Calculated properties

Formula	Functional	Remark	Reaction threshold energy from thermochemistry at 0 K [eV]
formation of the loosely bound complex InCl(OH2)⁻ and a free Cl atom by DEA to InCl2(OH2) in the gas phase	PBE0-D3(BJ)//ωB97X-D3(BJ)	not checked against measurements	1.56